First-principles data

According to DFT-r2SCAN, the recoil ejection of As from the surface of surface obtained by adding 3.0 Cl atoms per nm² to the bare (110) face of GaAs (kick along the outward normal to the As atom, which has 2 As-Ga and 1 As-As bonds to the surface and lies 0.50 Å below the highest atom, 1.35 nm² cell at 0 K) has a mean length of its As-Ga bonds to the surface (before the kick) of 2.58 Å, a length of its As-As bond to the surface (before the kick) of 2.51 Å, a Bader charge of the kicked As (before the kick) of -0.25 e, a mean Bader charge of the As bonded to it (before the kick) of -0.53 e and a mean Bader charge of the Ga bonded to it (before the kick) of 0.72 e.